Simulation summary

Formula & Case & Method & Remark & Result \\
\hline
amorphous SiO$_{2}$ film surface with an areal OH density of 4.1/nm² & reaction O-[C5H15N2Si]* + Hf(NMe2)4 → O-Hf(NMe2)3* + [C5H15N2Si]NMe2 (Hf(NMe2)4 = tetrakis(dimethylamido)hafnium) at a full inhibitor layer of tris(dimethylamino)(methyl)silane (bound by SiMe(NMe2)3 + H* → SiC5H15N2* + C2H7N; 1.4 per nm²), 1.45 nm² supercell, gas pressure 10 Pa & transition-state theory on ωB97M-V//r2SCAN+rVV10 & not checked against measurements; from a constrained structure, not a true saddle; one patch of a glass that a learned potential made; the separated products may be too high; the slab has a lower form; the true top may be higher; with estimated vibrations & log10 of the net rate per site in s⁻¹ at 150 °C, ignoring competing reactions -11.5; log10 of the net rate per site in s⁻¹ at 250 °C, ignoring competing reactions -10.4; log10 of the net rate per site in s⁻¹ at 350 °C, ignoring competing reactions -9.6 \\
bare Cu(111) & reaction Ru(EtCp)2 → C14H17Ru* + H* (by C-H scission; Ru(EtCp)2 = bis(ethylcyclopentadienyl)ruthenium) at a full inhibitor layer of pyridine (bound by pyridine → C5H4N* + ½ H2; 4.7 per nm²), 1.48 nm² cell, gas at 10 Pa & transition-state theory on rev-vdW-DF2//r2SCAN+rVV10 & not checked against measurements; assumes that the H is carried off; the inhibitors move aside, over an unknown barrier; with estimated vibrations & log10 of the net rate per site in s⁻¹ at 150 °C, ignoring competing reactions -25.1; log10 of the net rate per site in s⁻¹ at 250 °C, ignoring competing reactions -20.4; log10 of the net rate per site in s⁻¹ at 350 °C, ignoring competing reactions -17.2 \\
OH-covered Cu$_{2}$O(100) (5.6 bridging OH per nm²), a model for native Cu oxide & reaction O-H* + SiMe2(NMe2)2 → O-SiMe2(NMe2)* + HNMe2 (SiMe2(NMe2)2 = bis(dimethylamino)dimethylsilane), 1.43 nm² supercell, gas pressure 10 Pa & transition-state theory on HSE06-D3(BJ)//r2SCAN+rVV10 & r2SCAN+rVV10 missed its lab check on sticking probabilities & log10 of the net rate per site in s⁻¹ at 150 °C, ignoring competing reactions -3.2; log10 of the net rate per site in s⁻¹ at 250 °C, ignoring competing reactions -3.1; log10 of the net rate per site in s⁻¹ at 350 °C, ignoring competing reactions -3.1; log10 of the net rate per site in s⁻¹ at 450 °C, ignoring competing reactions -3.1 \\
clean W(110) surface & reaction Hf(MeCp)2Me(OMe) → C14H19HfO* + H* (by C-H scission; Hf(MeCp)2Me(OMe) = methoxo(methyl)bis(methylcyclopentadienyl)hafnium) at a full inhibitor layer of acetic acid (bound by AcOH → C2H3O2* + ½ H2; 7.4 per nm²), 1.48 nm² supercell, gas pressure 10 Pa & transition-state theory on optB88-vdW//r2SCAN+rVV10 & not checked against measurements; from a constrained structure, not a true saddle; its electronic state is in doubt; the final products' energy is unknown; the inhibitors move aside, over an unknown barrier; with estimated vibrations & log10 of the net rate per site in s⁻¹ at 150 °C, ignoring competing reactions -52.4; log10 of the net rate per site in s⁻¹ at 250 °C, ignoring competing reactions -43.2; log10 of the net rate per site in s⁻¹ at 350 °C, ignoring competing reactions -36.9 \\
amorphous Al$_{2}$O$_{3}$ film surface with an areal OH density of 7.2/nm² & reaction [C2H5O]* + HfCl4 → Cl* + [C2H5O]HfCl3 at a full inhibitor layer of ethanol (bound by EtOH + OH* → C2H5O* + H2O; 5.4 per nm²), 1.11 nm² supercell, gas pressure 10 Pa & transition-state theory on rev-vdW-DF2//r2SCAN+rVV10 & not checked against measurements; from a constrained structure, not a true saddle; one patch of a glass that a learned potential made; the slab has a lower form; with estimated vibrations & log10 of the net rate per site in s⁻¹ at 150 °C, ignoring competing reactions 1.6; log10 of the net rate per site in s⁻¹ at 250 °C, ignoring competing reactions 1.2; log10 of the net rate per site in s⁻¹ at 350 °C, ignoring competing reactions 1.1 \\
clean Mo(110) surface & reaction MoOF4 → MoOF3* + F* at a full inhibitor layer of acetylacetone (enol) (bound by Hacac → C5H7O2* + ½ H2; 3.3 per nm²), less one molecule per cell,, 1.54 nm² supercell, gas pressure 10 Pa & transition-state theory on optB88-vdW//r2SCAN+rVV10 & not checked against measurements; an upper limit; its electronic state is in doubt; with estimated vibrations & log10 of the net rate per site in s⁻¹ at 250 °C, ignoring competing reactions 4.2; log10 of the net rate per site in s⁻¹ at 400 °C, ignoring competing reactions 4.2; log10 of the net rate per site in s⁻¹ at 550 °C, ignoring competing reactions 3.1 \\
clean Ru(0001) surface & reaction SiH3(NiPr2) → SiH2(NiPr2)* + H* (SiH3(NiPr2) = (diisopropylamino)silane) at a full inhibitor layer of (dimethylamino)trimethylsilane (bound by SiMe3(NMe2) → SiC5H14N* + ½ H2; 1.9 per nm²), 1.57 nm² supercell, gas pressure 10 Pa & transition-state theory on optB88-vdW//r2SCAN+rVV10 & not checked against measurements; other bonds change too; the inhibitors move aside, over an unknown barrier; with estimated vibrations & log10 of the net rate per site in s⁻¹ at 150 °C, ignoring competing reactions 4.3; log10 of the net rate per site in s⁻¹ at 250 °C, ignoring competing reactions 4.3; log10 of the net rate per site in s⁻¹ at 350 °C, ignoring competing reactions 4.3 \\
a-Si$_{3}$N$_{4}$ surface bearing 4.3 NH$_{2}$ groups and 4.3 NH groups per nm² & reaction N-H* + RuCpEt(CO)2 → N-RuEt(CO)2* + CpH (RuCpEt(CO)2 = dicarbonyl(cyclopentadienyl)(ethyl)ruthenium) at a full inhibitor layer of acetic acid (bound by AcOH + NH2* → C2H3O2* + NH3; 4.3 per nm²), less one molecule per cell,, 1.16 nm² supercell, gas pressure 10 Pa & transition-state theory on rev-vdW-DF2//r2SCAN+rVV10 & not checked against measurements; its edge-sharing tetrahedra may be unusually reactive; one patch of a glass that a learned potential made; the slab has a lower form; with estimated vibrations & log10 of the net rate per site in s⁻¹ at 150 °C, ignoring competing reactions -22.2; log10 of the net rate per site in s⁻¹ at 250 °C, ignoring competing reactions -18.3; log10 of the net rate per site in s⁻¹ at 350 °C, ignoring competing reactions -15.6 \\
amorphous HfO$_{2}$ film surface with an areal OH density of 6.7/nm² & reaction O-H* + Hf(NMe2)4 → O-Hf(NMe2)3* + HNMe2 (Hf(NMe2)4 = tetrakis(dimethylamido)hafnium) at a full inhibitor layer of pivalic acid (bound by tBuCOOH + OH* → C5H9O2* + H2O; 3.3 per nm²), less one molecule per cell,, 1.19 nm² supercell, gas pressure 10 Pa & transition-state theory on rev-vdW-DF2//r2SCAN+rVV10 & not checked against measurements; one patch of a glass that a learned potential made; with estimated vibrations & log10 of the net rate per site in s⁻¹ at 150 °C, ignoring competing reactions -10.6; log10 of the net rate per site in s⁻¹ at 250 °C, ignoring competing reactions -10.0; log10 of the net rate per site in s⁻¹ at 350 °C, ignoring competing reactions -9.5 \\
amorphous TiO$_{2}$ film surface with an areal OH density of 4.1/nm² & reaction O-H* + MoO2Br2 → O-MoO2Br* + HBr, 1.46 nm² supercell, gas pressure 10 Pa & transition-state theory on ωB97M-V//r2SCAN+rVV10 & r2SCAN+rVV10 missed its lab check on sticking probabilities; a higher saddle may lie on the way; a lower path may exist; one patch of a glass that a learned potential made & log10 of the net rate per site in s⁻¹ at 150 °C, ignoring competing reactions 4.2; log10 of the net rate per site in s⁻¹ at 250 °C, ignoring competing reactions 4.1; log10 of the net rate per site in s⁻¹ at 350 °C, ignoring competing reactions 4.1; log10 of the net rate per site in s⁻¹ at 450 °C, ignoring competing reactions 3.9 \\
bare TiN(100) slab & reaction [C4H7O]* + MoCl5 → Cl* + [C4H7O]MoCl4* at a full inhibitor layer of butanal (bound by butanal → C4H7O* + ½ H2; 5.6 per nm²), 1.78 nm² supercell, gas pressure 10 Pa & transition-state theory on optB88-vdW//r2SCAN+rVV10 & not checked against measurements; each molecule is taken to wait as the bound ion; from a constrained structure, not a true saddle; other bonds change too; the adsorbed precursor is ionized, so this holds only at about one per cell; the top may be a constrained point on the way into the layer; with estimated vibrations & log10 of the net rate per site in s⁻¹ at 250 °C, ignoring competing reactions -4.1; log10 of the net rate per site in s⁻¹ at 400 °C, ignoring competing reactions -3.3; log10 of the net rate per site in s⁻¹ at 550 °C, ignoring competing reactions -2.8 \\
hydroxylated m-ZrO$_{2}$($\bar{1}$11) with 4.5 × 10¹⁴ bridging OH/cm² & reaction Ru(tmm)(CO)3 → RuC7H6O3* (in which its C bonds to the surface's O; Ru(tmm)(CO)3 = tricarbonyl(trimethylenemethane)ruthenium), 1.33 nm² supercell, gas pressure 10 Pa & transition-state theory on r2SCAN+rVV10 & this method missed its lab check on sticking probabilities; the product can fall back, so it assumes a further step that takes 1 s; with estimated vibrations & log10 of the net rate per site in s⁻¹ at 150 °C, ignoring competing reactions -7.4; log10 of the net rate per site in s⁻¹ at 250 °C, ignoring competing reactions -8.7; log10 of the net rate per site in s⁻¹ at 350 °C, ignoring competing reactions -9.6; log10 of the net rate per site in s⁻¹ at 450 °C, ignoring competing reactions -10.2 \\
H-terminated Si(100)-(2×1), one H per surface dimer atom & reaction Si-H* + SiH3Me → Si-SiH2Me* + H2 (SiH3Me = methylsilane), 1.18 nm² supercell, gas pressure 10 Pa & transition-state theory on r2SCAN+rVV10 & this method missed its lab check on sticking probabilities; with estimated vibrations & log10 of the net rate per site in s⁻¹ at 150 °C, ignoring competing reactions -24.4; log10 of the net rate per site in s⁻¹ at 250 °C, ignoring competing reactions -19.4; log10 of the net rate per site in s⁻¹ at 350 °C, ignoring competing reactions -16.0; log10 of the net rate per site in s⁻¹ at 450 °C, ignoring competing reactions -13.5 \\
H-terminated Si$_{0.5}$Ge$_{0.5}$(100)-(2×1) (one H per dimer atom) & reaction Ge-H* + HfCl4 → Ge-Cl* + HfHCl3, 1.22 nm² supercell, gas pressure 10 Pa & transition-state theory on rev-vdW-DF2//r2SCAN+rVV10 & this method missed its lab check on sticking probabilities; one random arrangement of the alloy; with estimated vibrations & log10 of the net rate per site in s⁻¹ at 150 °C, ignoring competing reactions -9.5; log10 of the net rate per site in s⁻¹ at 250 °C, ignoring competing reactions -7.2; log10 of the net rate per site in s⁻¹ at 350 °C, ignoring competing reactions -5.9; log10 of the net rate per site in s⁻¹ at 450 °C, ignoring competing reactions -5.1 \\
Co native oxide surface model: wurtzite CoO(0001), 5.7 OH/nm², all bridging & reaction C5H7O2* + H2 → Hacac + H* at a full inhibitor layer of acetylacetone (enol) (bound by Hacac + OH* → C5H7O2* + H2O; 2.8 per nm²), 1.40 nm² supercell, gas pressure 10 Pa & transition-state theory on rev-vdW-DF2//r2SCAN+rVV10 & r2SCAN+rVV10 missed its lab check on layers' densities and losses; a higher saddle may lie on the way; this method nearly closes the oxide's gap & log10 of the net rate per site in s⁻¹ at 150 °C, ignoring competing reactions -10.0; log10 of the net rate per site in s⁻¹ at 250 °C, ignoring competing reactions -7.4; log10 of the net rate per site in s⁻¹ at 350 °C, ignoring competing reactions -5.7; log10 of the net rate per site in s⁻¹ at 450 °C, ignoring competing reactions -4.5 \\